* TlCu2VS4 (P2): DFT-r2SCAN calculated electronic band gap 1.20 eV